| crystal | symmetry | system | functional | result |
|---|---|---|---|---|
| V2PdO6 | P-1, no. 2 | temperature: 300 | r2SCAN+U | κ_ph ∥ c (300 K, BTE, r2SCAN with Hubbard U) 7.34 W/m·K |
| WMg3O6 | R-3, no. 148 | temperature: 300, grain: 20 | r2SCAN+U | κ_ph ∥ c (300 K, BTE, r2SCAN with Hubbard U) 3.40 W/m·K |
| In2Zn3Te6 | C2, no. 5 | temperature: 300 | r2SCAN+U | κ_ph ∥ c (300 K, BTE, r2SCAN with Hubbard U) 3.90 W/m·K; Δκ_lat/κ_lat on full isotopic enrichment of every element (r2SCAN+U, 300 K) 1.4 % |
| Ge2Te3 | C2/m | temperature: 300 | r2SCAN+U+rVV10 | κ_ph ∥ c (300 K, BTE, r2SCAN with Hubbard U) 0.34 W/m·K; κ_L enhancement in the isotopically pure crystal at 300 K (r2SCAN+U+vdW) 1.5 % |
| Ti3GeO8 | Cmmm, no. 65 | temperature: 300 | r2SCAN+U+rVV10 | κ_ph ∥ c (300 K, BTE, r2SCAN with Hubbard U) 8.61 W/m·K; κ_L enhancement in the isotopically pure crystal at 300 K (r2SCAN+U+vdW) 0.46 % |
| lead zinc vanadate hydroxide | P212121, no. 19 | temperature: 300 | r2SCAN+U | κ_ph ∥ c (300 K, BTE, r2SCAN with Hubbard U) 1.14 W/m·K |